La3NPSb(110) surface (No. 11), 11.5 Å slab | r2SCAN | theoretical lowest direct bandgap: 0.658 eV